Computed values

Cr23C6-type Co23B6, (111) surface plane / RPBE / Ead of O using RPBE -0.27 eV / Ead of C using RPBE 1.24 eV / carbon adsorption energy minus oxygen adsorption energy calculated with the RPBE functional 1.514 eV
T′-lanthanum cuprate / r2SCAN meta-GGA / ρ 6.69 g/cm^3 / energy relative to competing phases -7 meV/atom / energy of cohesion 6.18 eV per atom [experiment: La2CuO4 (Cmce): density = 7.03 g/cm³ (single crystal, annealed in N2)]